First-principles data

Q: What does DFT (r2SCAN) give for orthorhombic ThTaON2 (Pnma)?
A: The density is 11.59 g/cc, the ΔE vs. competing phases is 243 meV per atom, the cohesive energy is 7.41 eV/atom and the density of states at the Fermi energy is 0.38 per eV per atom.

Q: What does DFT (r2SCAN) give for orthorhombic Cr3ReB2 (Pma2)?
A: The density is 10.03 g/cc, the ΔE vs. competing phases is 35 meV per atom, the cohesive energy is 5.31 eV/atom and the density of states at the Fermi energy is 0.62 per eV per atom.

Task: estimate the DFT (PBEsol) result for tetragonal Na2Tl4PbBi (I4/mmm).
Answer: density 9.57 g/cc and density of states at the Fermi energy 0.42 per eV per atom

Q: What does r²SCAN+rVV10 give for rhombohedral RbLuSe2 (R-3m)?
A: The density is 6.01 g/cc, the ΔE vs. competing phases is -187 meV per atom and the cohesive energy is 4.68 eV/atom.

Task: estimate the r²SCAN+rVV10 result for Cs3Lu2Mg2Cl13 (C2).
Answer: density 3.58 g/cc, ΔE vs. competing phases 51 meV per atom and cohesive energy 4.05 eV/atom

When NaBF4 (ferruccite, Cmcm) is measured, the density is 2.511 g/cm³ (calculated from unit cell, X-ray density).
Task: estimate the DFT (r2SCAN) result for tetragonal NaBF4 (I-4).
Answer: density 1.39 g/cc, ΔE vs. competing phases 65 meV per atom and cohesive energy 4.91 eV/atom

Task: estimate the DFT (PBE) result for tetragonal MnFe2IrPt2 (P4/mmm).
Answer: density 14.88 g/cc, ΔE vs. competing phases -16 meV per atom, cohesive energy 5.62 eV/atom and density of states at the Fermi energy 0.58 per eV per atom

Task: estimate the DFT (r2SCAN) result for rhombohedral Li3SBr (R3c).
Answer: density 2.31 g/cc, ΔE vs. competing phases 73 meV per atom and cohesive energy 3.33 eV/atom

Task: estimate the DFT (r2SCAN) result for cubic Ni4Zn3As (Im-3m).
Answer: density 8.91 g/cc, ΔE vs. competing phases 68 meV per atom, cohesive energy 3.43 eV/atom and density of states at the Fermi energy 0.55 per eV per atom

Q: What does r²SCAN+rVV10 give for LaCrOsO6 (P-31c)?
A: The density is 6.80 g/cc, the cohesive energy is 6.02 eV/atom and the density of states at the Fermi energy is 0.432 per eV per atom.

Measurements on PdCl2 (phase not stated) find a density of 4 g/cm³ (291 K) and a cohesive energy of 2.83 eV per atom (heats of formation).
Task: estimate the r²SCAN+rVV10 result for orthorhombic PdCl2 (Immm).
Answer: density 4.28 g/cc, ΔE vs. competing phases 44 meV per atom and cohesive energy 3.00 eV/atom

Q: What does r²SCAN+U give for cubic SrFe3O4 (Pm-3n)?
A: The density is 5.33 g/cc and the ΔE vs. competing phases is 100 meV per atom.

Q: What does DFT (PBE) give for hexagonal GdAgTl (P63/mmc)?
A: The density is 10.50 g/cc, the ΔE vs. competing phases is -8 meV per atom, the cohesive energy is 3.05 eV/atom and the density of states at the Fermi energy is 0.73 per eV per atom.

Q: What does r²SCAN+rVV10 give for orthorhombic KOH·2H2O (Pmm2)?
A: The density is 2.01 g/cc, the ΔE vs. competing phases is 38 meV per atom and the cohesive energy is 3.57 eV/atom.

Q: What does DFT (r2SCAN) give for SrOs2Al2B (P4/mmm)?
A: The density is 8.63 g/cc, the ΔE vs. competing phases is 28 meV per atom, the cohesive energy is 5.65 eV/atom and the density of states at the Fermi energy is 0.41 per eV per atom.

Task: estimate the DFT (PBE) result for K2NiPtF6 (Fm-3m).
Answer: density 4.91 g/cc, ΔE vs. competing phases 203 meV per atom and cohesive energy 3.77 eV/atom

Task: estimate the DFT (r2SCAN) result for trigonal Li7Pd2As3 (P3m1).
Answer: density 4.84 g/cc, ΔE vs. competing phases 23 meV per atom, cohesive energy 3.03 eV/atom and density of states at the Fermi energy 0.25 per eV per atom

Task: estimate the r²SCAN+rVV10 result for trigonal RbTl2IBr2 (P-3m1).
Answer: density 5.50 g/cc, ΔE vs. competing phases 23 meV per atom and cohesive energy 2.86 eV/atom

Task: estimate the hybrid DFT (HSE06) result for orthorhombic Na2PdH3 (Immm) (spin-unpolarized).
Answer: density 3.45 g/cc

Task: estimate the DFT (r2SCAN) result for orthorhombic Na2Pd3Si5 (Ibam).
Answer: density 4.99 g/cc, ΔE vs. competing phases 64 meV per atom, cohesive energy 4.11 eV/atom and density of states at the Fermi energy 0.31 per eV per atom

In the lab, Mg(ClO2)2(H2O)6 (phase not stated) shows a density of 1.619 g/cm³.
Q: What does r²SCAN+rVV10 give for tetragonal Mg(ClO2)2·6H2O (P42/nmc)?
A: The density is 1.68 g/cc, the ΔE vs. competing phases is 91 meV per atom and the cohesive energy is 3.43 eV/atom.

As measured, NaAlH4 (tetragonal, I41/a) has a density of 1.28 g/cm³.
Q: What does DFT (PBE) give for triclinic NaAlH4 (P-1)?
A: The density is 0.87 g/cc and the cohesive energy is 2.38 eV/atom.

Task: estimate the rev-vdW-DF2 result for monoclinic C2N2S2 (C2).
Answer: density 1.73 g/cc and ΔE vs. competing phases 545 meV per atom

Task: estimate the r²SCAN+rVV10 result for tetragonal NaRh2GaAs (I4mm).
Answer: density 7.13 g/cc, ΔE vs. competing phases 76 meV per atom, cohesive energy 4.34 eV/atom and density of states at the Fermi energy 0.42 per eV per atom

Task: estimate the DFT (r2SCAN) result for KFe3SiO7 (P312).
Answer: density 3.92 g/cc, ΔE vs. competing phases 68 meV per atom and cohesive energy 5.30 eV/atom

Q: What does DFT (r2SCAN) give for triclinic Fe3Al2Si3 (P-1)?
A: The density is 5.31 g/cc and the cohesive energy is 4.69 eV/atom.

Q: What does r²SCAN+rVV10 give for Ba2EuBiO6 (R-3)?
A: The density is 7.55 g/cc, the ΔE vs. competing phases is -96 meV per atom and the cohesive energy is 5.21 eV/atom.

In experiments on CsCaBr3 (Pm-3m), the density is 3.72 g/cm³ (Eu2+-doped).
Task: estimate the r²SCAN+rVV10 result for cubic perovskite CsCaBr3 (Pm-3m).
Answer: density 3.78 g/cc, ΔE vs. competing phases -13 meV per atom and cohesive energy 3.73 eV/atom

Q: What does r²SCAN+rVV10 give for monoclinic Ta7Co4B7Te2 (Cm)?
A: The density is 11.60 g/cc, the ΔE vs. competing phases is 164 meV per atom, the cohesive energy is 6.88 eV/atom and the density of states at the Fermi energy is 0.34 per eV per atom.

Q: What does r²SCAN+U give for rhombohedral Ba2MnTiO6 (R-3m)?
A: The density is 6.03 g/cc and the ΔE vs. competing phases is 25 meV per atom.

Q: What does r²SCAN+rVV10 give for Na4IrO4 (I4/m)?
A: The density is 4.96 g/cc, the ΔE vs. competing phases is -23 meV per atom and the cohesive energy is 4.07 eV/atom.

Task: estimate the r²SCAN+rVV10 result for monoclinic ordered BeI1.5Br0.5 (P21).
Answer: density 4.36 g/cc, ΔE vs. competing phases 24 meV per atom and cohesive energy 3.02 eV/atom